DFT results

Ag(001) top electrode / P4mm BaTiO3(001) / SrO-terminated SrRuO3(001) bottom electrode stack under short-circuit conditions, thickness 17 cation planes, TiO2 ending, SrRuO3 (cubic perovskite) and Ag (fcc) strained to fit the film, abrupt monodomain, downward polarization, plane 1 at the top interface by r2SCAN+rVV10 (remark: not checked against measurements) => density of states at the Fermi level in cation plane 7 0.0054 per eV per cation, density of states at the Fermi level in cation plane 8 5.6e-05 per eV per cation, density of states at the Fermi level in cation plane 9 0.0028 per eV per cation, density of states at the Fermi level in cation plane 10 2.9e-05 per eV per cation, density of states at the Fermi level in cation plane 11 0.0014 per eV per cation, density of states at the Fermi level in cation plane 12 1.7e-05 per eV per cation
KNbO3(001) thin-film capacitor (polar tetragonal P4mm phase) with Rh-terminated RhAl(001) electrodes at zero bias (short circuit), 16-cation-plane film, NbO2-terminated at the bottom and KO-terminated at the top, RhAl (CsCl type) strained to the film in-plane lattice, sharp interfaces, single domain, polarization up toward the top electrode, plane numbering starting at the interface the polarization points away from by r2SCAN+rVV10 (remark: not checked against measurements; the electrode is strained by up to 5.6%) => density of states at the Fermi level in cation plane 7 0.0044 per eV per cation, density of states at the Fermi level in cation plane 8 0.00011 per eV per cation, density of states at the Fermi level in cation plane 9 0.0088 per eV per cation, density of states at the Fermi level in cation plane 10 0.00020 per eV per cation, density of states at the Fermi level in cation plane 11 0.015 per eV per cation, density of states at the Fermi level in cation plane 12 0.00036 per eV per cation